CoAu3 (Pm-3m) / GGA-PBEsol (remark: not the ground state) / formation energy from the elements 0.25 eV/atom
trigonal ordered Mg0.5Zn0.5Se (P3m1, #156) / PBE0@PBE / theoretical band gap 3.37 eV
orthorhombic ScGdSi2 (Amm2, #38), neutral Si vacancy defect (site 1 of 2), 28-atom cell, chemical potentials of the pure elements / PET-OMat-S (machine-learned potential) / E_f 2.21 eV
monoclinic Zn3SiGe2N6 (C2/m, #12), neutral Zn vacancy defect (site 1 of 2), 36-atom cell, chemical potentials of the pure elements / PET-OMat-S+D3(BJ) (machine-learned potential) / E_f 1.92 eV